First-principles data

gas-phase reaction Zn(iPr)2 + H2O → Zn(iPr)(OH) + C3H8 | r2SCAN-D4//PBE0-D3(BJ) (remark: not checked against measurements) | reaction enthalpy at 298 K: -88.8 kJ/mol
gas-phase reaction ZnH2 + HF → ZnHF + H2 | CCSD(T)//PBE0-D3(BJ) (remark: not checked against measurements) | reaction enthalpy at 298 K: -73.3 kJ/mol
gas-phase reaction Al(CH3CH(CH3)O)(N(CH3)2)2 → AlH(N(CH3)2)2 + CH3C(CH3)O | ωB97M-V//PBE0-D3(BJ) in PySCF (remark: not checked against measurements) | reaction enthalpy at 298 K: 174.1 kJ/mol
gas-phase reaction cyclo[CH(SiH3)CHCHCHCH] → cyclo[C(SiH3)CHCHCHCH] + H | rev-vdW-DF2//PBE0-D3(BJ) (remark: not checked against measurements) | reaction enthalpy at 298 K: 350.3 kJ/mol
gas-phase reaction Ga(Me-amd) + H2O → Ga(OH) + HMe-amd, Me-amd: N,N'-dimethylacetamidinato | PBE0-D3(BJ) (remark: not checked against measurements) | reaction enthalpy at 298 K: -3.7 kJ/mol | reaction entropy at 298 K and 1 bar: 7 J/(mol K)
gas-phase reaction P(OMe)3 + NH3 → P(NH2)(OMe)2 + MeOH | PBE0-D3(BJ) (remark: not checked against measurements) | reaction enthalpy at 298 K: 32.3 kJ/mol | reaction entropy at 298 K and 1 bar: 15 J/(mol K)
gas-phase reaction Mo(NEt2)6 + H2O → Mo(NEt2)5(OH) + HNEt2 | r2SCAN-D4//PBE0-D3(BJ) (remark: not checked against measurements; a species has a lower, rearranged form) | reaction enthalpy at 298 K: -67.3 kJ/mol
gas-phase reaction Ru(MeCp)(dmpd) + NH3 → Ru(dmpd)(NH2) + MeCpH, dmpd: 2,4-dimethylpentadienyl | r2SCAN-D4//PBE0-D3(BJ) (remark: not checked against measurements) | reaction enthalpy at 298 K: 221.6 kJ/mol
gas-phase oxidative addition CoCp(CO) + Si2H6 → Co(SiH3)2Cp(CO) | PW6B95-D3(BJ)//ωB97X-D3(BJ) (remark: the same calculation in ωB97M-V missed its lab check on transition metals' reaction enthalpies) | reaction enthalpy at 298 K: -101.1 kJ/mol
the gas-phase reaction Al(acac)I2 → Al(CH3)I2 + CH3C(O)CHCO, acac: acetylacetonate | optB88-vdW//PBE0-D3(BJ) (remark: not checked against measurements) | reaction enthalpy at 298 K: 335.0 kJ/mol
gas-phase reaction SiH3(SiCl3) → SiH2 + SiHCl3 | ωB97M(2)//PBE0-D3(BJ) | reaction enthalpy at 298 K: 224.8 kJ/mol
gas-phase protolysis MoO2Cl2 + (CH3)3CNH2 → MoO2((CH3)3CNH)Cl + HCl | CCSD(T)//ωB97X-D3(BJ) (remark: the same calculation in ωB97M-V missed its lab check on transition metals' reaction enthalpies) | reaction enthalpy at 298 K: 11.2 kJ/mol
gas-phase ligand exchange Rh(CH2CHCHCH2)Cp + Al(CH3)3 → Rh(CH2CHCHCH2)(CH3) + Al(CH3)2Cp | ωB97M-V//ωB97X-D3(BJ) (remark: not checked against measurements) | reaction enthalpy at 298 K: 183.4 kJ/mol | Gibbs energy of reaction at 100 °C and 1 bar: 172.0 kJ/mol | Gibbs energy of reaction at 200 °C and 1 bar: 168.8 kJ/mol | Gibbs energy of reaction at 300 °C and 1 bar: 165.6 kJ/mol | Gibbs energy of reaction at 400 °C and 1 bar: 162.3 kJ/mol
the gas-phase oxidative addition Ru(cymene) + H2 → RuH2(cymene), cymene: p-cymene | PW6B95-D3(BJ)//ωB97X-D3(BJ) (ωB97X-V for some structures) (remark: the same calculation in ωB97M-V missed its lab check on transition metals' reaction enthalpies) | reaction enthalpy at 298 K: -131.7 kJ/mol
gas-phase reaction Al(dmap)I2 → Al(dmap)I + I, dmap: 1-dimethylamino-2-propoxide | rev-vdW-DF2//PBE0-D3(BJ) (remark: not checked against measurements) | reaction enthalpy at 298 K: 341.1 kJ/mol
the gas-phase silylation AlH(CH3)2 + SiHCl3 → Al(SiCl3)(CH3)2 + H2 | ωB97M-V//ωB97X-D3(BJ) (remark: not checked against measurements) | reaction enthalpy at 298 K: 2.5 kJ/mol | Gibbs energy of reaction at 100 °C and 1 bar: 16.6 kJ/mol | Gibbs energy of reaction at 200 °C and 1 bar: 21.1 kJ/mol | Gibbs energy of reaction at 300 °C and 1 bar: 25.5 kJ/mol | Gibbs energy of reaction at 400 °C and 1 bar: 29.8 kJ/mol